Computed values

Task: estimate the transition-state theory on optB88-vdW//r2SCAN+rVV10 (no better than guessing on published processes) result for the initial uptake of bis(ethylcyclopentadienyl)ruthenium after the inhibitor bis(dimethylamino)dimethylsilane (100 Pa; a layer with a one-molecule gap in each cell wherever it stays) on bare Ru(0001) surface relative to amorphous Al2O3 with 7.2 OH nm⁻² (p_precursor = 10 Pa) (remark: r2SCAN+rVV10 missed its lab check on sticking probabilities; first steps on ideal surfaces, not a film's selectivity; one patch of a glass that a learned potential made; the limits are for a further step that takes 1 s or no time; the slab has a lower form; this approach missed its lab check on selectivity; uptake on Ru(0001) may be too high).
Answer: lower bound on log10(r_uptake on Ru(0001) / r_uptake on Al2O3) at 150 °C 0.0 and upper bound on log10 of the uptake-rate ratio, Ru(0001) to Al2O3, at 150 °C 13.7